Calculated properties

At the r²SCAN level, Al at the Σ11 (332)[1-10] STGB in fcc Cu (segregant areal density 0.83 nm^-2) (remark: this method missed its lab check) shows a ΔE_seg of the lowest-energy segregation site vs. the most stable bulk Cu site (negative = favourable) of -0.12 eV.